With HISS, we obtain for a free-standing 2D crystal of CrS2 [#160] (4 layers) an electron effective mass of 0.50 m₀.